{"compound": "BiFeO3 (BFO)", "space_group": "R3m", "system": "2.5 GPa", "method": "DFT (r2SCAN)", "calculated bandgap energy [eV]": 0.00}
{"compound": "CuAu", "space_group": "P4/mmm", "system": "on the lattice of CuIn", "method": "DFT (r2SCAN)", "calculated bandgap energy [eV]": 0.00}
{"compound": "Al4PAsSb2", "space_group": "Pm", "system": "on the lattice of Ga4PAsSb2", "method": "DFT (LDA)", "calculated bandgap energy [eV]": 0.68}
{"compound": "ordered Cd0.5Zn0.5Se0.5Te0.5", "space_group": "P3m1", "method": "WC", "calculated bandgap energy [eV]": 0.74}